With HSE06 ΔSCF on r2SCAN+rVV10 geometries, we obtain for a C atom (in C9H21O3Ti; bonded to 3 H and C; one of 6 alike) of the adsorbed product of the step O-SiMe3* + Ti(OiPr)4 → O-Ti(OiPr)3* + SiMe3(OiPr) (earlier: SiMe3(NMe2) binds at O-H and loses NMe2 as HNMe2) on α-cristobalite SiO2(101) with 4.9 single silanols per nm² (coverage 0.61 per nm²) (remark: its lab check passed, but had no case like this; the product may have lower forms) a C 1s binding energy (referenced to the vacuum level of the adsorbate-free surface, calibrated to one measured line) of 290.27 eV.
Calculations on a C atom (bonded to H and 2 C, and to Ru of the surface; one of 4 alike) of intact adsorbed (benzene)(1,3-cyclohexadiene)ruthenium on adsorbate-free Ru(0001) (adsorbed at a surface density of 0.99 × 10¹⁴ per cm²) with r2SCAN ΔSCF on r2SCAN+rVV10 geometries (remark: its lab check passed, but had no case like this; partly dissociated, with a bond stretched by over 18%) yield a BE(C 1s) relative to the Fermi edge with single-line experimental calibration of 283.92 eV.
Calculations on a C atom (bonded to 2 C and N) of intact adsorbed aniline on fluorinated monoclinic HfO2(001) surface with 7.6 bridging F atoms per nm² (adsorbed at a surface density of 0.95 × 10¹⁴ per cm²) with HSE06 ΔSCF on r2SCAN+rVV10 geometries (remark: its lab check passed, but had no case like this; one of several forms of this termination; the surface is metastable, as it has a lower form) yield a C 1s binding energy (referenced to the vacuum level of the adsorbate-free surface, calibrated to one measured line) of 291.46 eV.